orthorhombic AuKRbSb [Amm2, #38] was studied in HSE06, where its calculated widest gap near the Fermi level equals 1.500 eV and its calculated gap between filled and empty levels equals 1.500 eV.